DFT results

compound; symmetry; method; E_form [eV atom⁻¹]
HgCdIn₄Se₈; F-43m; r²SCAN+rVV10; -0.64